Calculated properties

compound	symmetry	case	theory	remark	result
CoPtAuAgSn4	Cm	on the lattice of CoNiAuAgSn4	HISS	-	calculated E_gap 0.00 eV
Al2Ga2ZnMgO8	Imm2, No. 44	-1.5% (001) biaxial strain, out-of-plane dimension fixed	DFT-r2SCAN	doubtful	mh* (harmonic average over directions) 2.206 m₀
Zr2HfS2Te3Se	P1, No. 1	-	r²SCAN+D3(BJ)	-	heat of formation -1.40 eV per atom
Ru3Pt	Imm2	+1.5% shear strain between [100] and [010]	r²SCAN+SOC	-	N(E) within ~0.2 eV of EF 1.041 states/eV per atom; mean magnitude of the group velocity on the Fermi surface 3.861 10⁵ m/s
ZnAs2F12	P-1, No. 2	3 GPa	r²SCAN+D3(BJ)	-	calculated E_gap 5.27 eV
TiZnCu2S4	I-4, No. 82	-	DFT-PBEsol	-	CBM effective mass 0.76 m₀
SrCuO2	Cmcm	-3.6% uniaxial strain along [001]	CHGNet 0.3.0 (machine-learned potential)	-	strain-induced change in total energy 7.706 meV atom⁻¹; σ (uniaxial, tension positive) -4.996 GPa
HfSc2CaO6	P4/mmm, No. 123	-	DFT-r2SCAN	-	heat of formation -3.07 eV per atom